BiPtSe (bismuth platinum selenide) [P2_13, No. 198], r2SCAN structure by HSE06 + Boltzmann transport with a constant mean free path (remark: not checked against measurements) -> relative resistivity change in a transverse magnetic field (orbital effect, averaged over three axes, B times mean free path of 100 T nm) 1.4 %, relative resistivity change in a transverse magnetic field (orbital effect, averaged over three axes, B times mean free path of 1000 T nm) 53 %, longitudinal orbital MR (three-axis average, field × mean free path = 100 T nm) 0.76 %, longitudinal orbital MR (three-axis average, field × mean free path = 1000 T nm) 26 %